compound  case  method  remark  Fermi level above the amorphous In<sub>2</sub>O<sub>3</sub> VBM at which charge states +7 and +5 have equal formation energy [eV]
substitutional C on an O site with added H near the amorphous HfO<sub>2</sub>/amorphous In<sub>2</sub>O<sub>3</sub> interface  2.3 Å deep in a-In<sub>2</sub>O<sub>3</sub>, measured from interface 1  r2SCAN  one site in one model; one charge is only metastable; the glass itself may hold the carrier; the passivant doesn't stay bonded at the defect; a nearby site is lower; a lower state of another sort isn't counted; includes a wider rearrangement of the stack; an unsure charge correction; its depth differs with its charge; the same calculation in HSE06 missed its lab check  2.07